With r2SCAN, we obtain for an iodine dopant on a tellurium site (next to 2 Hg and 2 Mg) in Mg2Cd2HgTe5 in Cm, #8 (1 in 15) a unit-cell edge length a of 8.046 Å, a b-axis lattice constant of 23.15 Å, a c-axis lattice parameter of 4.662 Å, a mean dopant–neighbour distance over the 4 closest atoms of 3.087 Å and a change in cell volume per atom of 1.989 %.

Calculations on a cadmium dopant on a calcium site in calcium disilicide in I41/amd, #141 (1 in 18) with r2SCAN+D3(BJ)-ATM yield a DOS within ~0.4 eV of EF of 0.274 states/eV per atom.

With vdW-DF2, we obtain for Sr2IrGe in Amm2, #38 (remark: doubtful: it includes the strain energy of another functional's geometry) a ΔEf of -0.61 eV per atom.

Calculations on the (0001) facet of Sc3Zr in P63/mmc, #194 (5.1 Å film) with TM yield a DOS within ~0.2 eV of EF of 1.964 states/eV per atom.

Calculations on the (010) surface of Cd2ZnSe3 in Imm2 (18.9 Å film) with HSE06 yield an ionization potential (IP) of 6.16 eV.

Calculations on the (100) facet of FrLiPo in P4/nmm, #129 (7.7 Å film) with r2SCAN yield a surface formation energy of 0.25 J m⁻².

Calculations on the (100) surface of GeSiC2 in Ama2 (10.6 Å film) with r2SCAN yield a WF of 4.95 eV.

With MS0, we obtain for a platinum dopant on an iridium site (site 1 of 2) in Ir2Si in Pnma, #62 (1 in 16) a DOS within ~0.4 eV of EF of 0.481 states/eV per atom.